Computed values

At the DFT-r2SCAN level, an O atom (bonded to 1 In and 2 Ga; 2.53 Å from the defect) at interstitial H (charge -1; as H on metal; nearest metals Ga at 1.5 Å, Ga at 2.7 Å, In at 2.8 Å, Ga at 3.0 Å and Ga at 3.0 Å) in amorphous InGaZnO_x (In/Ga/Zn molar ratio 1/2/1) (remark: not checked against measurements; a learned potential made the glass; usually not the lowest form at this charge; includes a lasting rearrangement of the glass; without the cell's charged background, about 0.2 eV higher per unit of positive charge; with the core hole its sign may differ) shows an initial-state O 1s core-level shift (CLS) from the mean O binding energy in the defect-free film of 0.32 eV and an initial-state oxygen 1s core-electron binding energy minus that of the same atom without the defect of 0.08 eV.
At the r2SCAN on r2SCAN+rVV10 geometries level, a C atom (in C5HF6O2; bonded to 3 F and C; one of 2 alike) of reacted hexafluoroacetylacetone (enol) (split into C5HF6O2 (on Mo) and H (on O)) on (110) surface of molybdenum with a 2×1 superstructure of oxygen in threefold hollows at half-monolayer coverage (adsorbed at an areal density of 0.89/nm²) (remark: other products may be lower) shows a ground-state Bader charge of C of 1.80 e, a Bader charge on C in the core-hole state, including the charge of the hole of 0.76 e and a number of electrons gained by the adsorbate on core-hole formation from Bader analysis, which overestimates the charge transfer of 0.74.